We ran hybrid DFT (HSE06) on Sr2PtAuAl12 (space group I4/mmm, no. 139) and found that its density of states within about 0.4 eV of the Fermi level is 0.213 states/eV per atom, its highest zone-centre vibration of the computed cell is 393.7 cm⁻¹ and its energy of mixing from SrPtAl6 and SrAuAl6 in the P4/mmm structure is -7.705 meV/atom.